DFT results

Q: What does HSE06 give for N_O in low-density a-InGaZnO4 (5.24 g/cm³) (at an O site originally bonded to Ga at 1.81 Å, Ga at 1.85 Å, Zn at 2.01 Å, Fermi level at the conduction band minimum, against ½N2 and ½O2) (remark: a learned potential made the glass; not checked against measurements, and a related check on crystals missed; a single hole may be bound too weakly; one site in one model; may include the glass's own relaxation)?
A: The formation energy (charge 0) is 4.60 eV.